Calculated properties

According to r2SCAN+rVV10, a parallel-plate capacitor of wurtzite-type Al0.67Sc0.33N(0001) with both Rh(111) plates grounded (8 cation planes thick, ordered alloy with zigzag chains of the rarer cation, fcc Rh strained to fit the film, abrupt single-domain model, polarized from bottom to top, with one N moved from the film's outermost layer into the electrode at the top interface, one per 83 Å², neutral cell, planes counted from the interface that the polarization points away from) (remark: not checked against measurements) has a mean cation Bader charge in cation plane 7 of 2.22 e and a mean cation Bader charge in cation plane 8 of 2.10 e. According to r2SCAN+rVV10, a shorted capacitor of polar (Pca21) HfO2 (001) between Ir(110) electrodes (8 cation planes thick, fcc Ir strained to fit the film, abrupt single-domain model, polarization counted from cubic fluorite, polarized from bottom to top, with one O moved from the film's outermost layer into the electrode at the top interface, one per 79 Å², neutral cell, planes counted from the interface that the polarization points away from) (remark: not checked against measurements; an electrode reconstructed; the defect may be spread over several sites) has a mean cation Bader charge in cation plane 7 of 2.65 e and a mean cation Bader charge in cation plane 8 of 2.41 e. At the r2SCAN+rVV10 level, a shorted metal-ferroelectric-metal structure of Pca2_1 Hf0.5Zr0.5O2(001) with Ti-terminated TiN(111) as top and bottom electrodes (8 cation planes thick, ordered alloy, rock-salt TiN strained to fit the film, abrupt single-domain model, polarization counted from cubic fluorite, with Nb in place of all the outermost cations and 1/2 O added for each outermost cation at its top interface, polarized toward the top interface, planes counted from the interface that the polarization points away from) (remark: not checked against measurements) shows a mean cation Bader charge in cation plane 7 of 2.63 e and a mean cation Bader charge in cation plane 8 of 1.78 e. At the r2SCAN+rVV10 level, a shorted capacitor of tetragonal (P4mm) PbTiO3 (001) between Ru(0001) electrodes (11 cation planes thick, ending in TiO2, hcp Ru strained to fit the film, abrupt single-domain model, planes counted from the interface that the polarization points away from) (remark: not checked against measurements) shows a mean cation Bader charge in cation plane 7 of 2.28 e, a mean cation Bader charge in cation plane 8 of 1.43 e, a mean cation Bader charge in cation plane 9 of 2.28 e, a mean cation Bader charge in cation plane 10 of 1.40 e and a mean cation Bader charge in cation plane 11 of 1.99 e.